r2SCAN+rVV10 gives a (110)-oriented surface of monoclinic BiAsSe (C2/m, monoclinic) (terminated by Se over BiAs) an E_vac − EF of 4.81 eV.
r2SCAN+U gives a (001)-oriented surface of orthorhombic MgGaVO4 (Imma, orthorhombic) (terminated by Ga over V2O4, from the bulk band edges) an ionization potential (IP) of 4.82 eV.
r2SCAN with HSE06 band edges gives interstitial Al in CuPt-ordered GaAlAs2 (R3m) a no. of unpaired electrons for defect charge +3 of 0.00, a no. of unpaired electrons for defect charge +2 of 1 and a no. of unpaired electrons for defect charge +1 of 0.00.
hybrid DFT (HSE06) predicts that the point defect S_O in rutile GeO2 has a (+/2+) defect level above the top of the valence band of 0.92 eV, a (+/2+) defect level below the bottom of the conduction band of 2.84 eV, a (0/+) defect level above the top of the valence band of 1.29 eV and a (0/+) defect level below the bottom of the conduction band of 2.46 eV.
DFT (r2SCAN) predicts that the (101) surface of CaN2 (I4/mmm) (ending in half a plane of N over half a plane of N and Ca) has a surface formation energy of 0.89 J m-2.
hybrid DFT (HSE06) predicts that a (001)-oriented surface of monoclinic RuP4 (terminated by 2 P over P, from the bulk band edges) has an electron affinity χ of 4.40 eV.
DFT (r2SCAN) predicts that the neutral point defect V_Mg in orthorhombic Mg2Ru5B4 (Pbam, orthorhombic) (Mg-rich conditions) has a defect formation energy without geometry optimisation of 3.18 eV and a change in net magnetic moment of 0.0 μ_B.
r2SCAN+U gives a (100)-oriented surface of monoclinic Nb9MoO25 (C2, monoclinic) (terminated by O over Nb, O (out of NbO), a half-occupied layer of O, Nb (out of NbO), O, O and O) a directionally averaged tensile surface stress of 2.1 N/m.
DFT (r2SCAN) predicts that a dilute Te impurity in hexagonal DyNi2Ga3 (P6/mmm, hexagonal) (remark: it replaces Dy) has an enthalpy of solution at saturation of 2.29 eV and a volume change ΔV of 0.0 Å³ per solute atom.
r2SCAN with HSE06 band edges predicts that the point defect Mg_Lu in orthorhombic SrLuCuS3 (Cmcm, orthorhombic) has a (-/0) defect level above the top of the valence band of 0.05 eV and a (-/0) defect level below the bottom of the conduction band of 2.22 eV.
DFT (r2SCAN) predicts that a (100)-oriented surface of cubic Cu6SnWSe8 (F-43m, cubic) (terminated by a half-occupied layer of Cu2Sn over 4 Se) has an E_vac − EF of 5.03 eV.
hybrid DFT (HSE06) gives a (001)-oriented surface of orthorhombic BiCuPdS3 (P2_12_12_1, orthorhombic) (terminated by Cu over 2 S, from the bulk band edges) an electron affinity χ of 4.39 eV.
r2SCAN with HSE06 band edges gives the point defect Ti_Ca in orthorhombic Ca2TiO4 (Pnma, orthorhombic) (4a (0, 0, 0)) (remark: further charges may be stable) a zero-phonon line for hole capture in charge state +1 of 3.02 eV, a relaxation energy for hole capture in charge state +1 of 0.97 eV, a mean phonon energy ħω for hole capture at q = +1 of 72 meV, a lower bound to the Huang-Rhys S factor for hole capture at a centre in charge state +1 of 13.6, a classical energy barrier for hole capture by multiphonon emission at charge +1 of 1.08 eV and a PL peak position for radiative hole capture by the +1 charge state of 2.05 eV.
hybrid DFT (HSE06) gives a (0001)-oriented surface of rhombohedral SrTi(BO3)2 (R-3, rhombohedral) (terminated by a half-occupied layer of Sr over BO3, from the bulk band edges) an electron affinity χ of 0.82 eV.
DFT (r2SCAN) predicts that the (10-11) surface of hexagonal Gd2O3 (P-3m1) (ending in half a plane of O over Gd, from the bulk band edges) has an ionization potential (IP) of 6.01 eV.
DD-RSH-CAM predicts that the point defect Li_Zn in rhombohedral ZnInGaO4 (R3m, rhombohedral) has a zero-phonon energy for electron capture at a centre of charge 0 of 2.52 eV, a reorganization energy for electron capture by the q = 0 defect of 1.54 eV, a mean phonon energy Eph for capture of an electron by the 0 charge state of 46 meV, a S (Huang–Rhys, lower bound) for e⁻ capture at q = 0 of 33.6, a classical CC-diagram barrier to nonradiative electron trapping by a defect of charge 0 of 0.16 eV and a photoluminescence peak energy for radiative recombination of a conduction-band electron with the defect in charge state 0 of 0.98 eV.